{"compound": "amorphous HfO2 surface with F at an areal density of 6.7 atoms/nm²", "system": "Cl atom (bonded to Ta, and to Hf of the surface; one of 2 alike) of intact adsorbed TaCl5, surface concentration Γ = 0.84 nm⁻²", "method": "HSE06 ΔSCF on r2SCAN+rVV10 geometries", "remark": "not checked against measurements; one small patch, and a learned potential made the glass; the surface is metastable, as it has a lower form", "core-level Cl 2p3/2 binding-energy shift (relative to Cl bonded to Ta in gaseous TaCl5, a mean over 5 such atoms) [eV]": -0.60}